formula  symmetry  system  theory  E$_{surf}$ [J/m2]
V2Ru  Cmcm  (001) surface, 8.4 Å film  MACE-MPA-0 (machine-learned potential)  2.44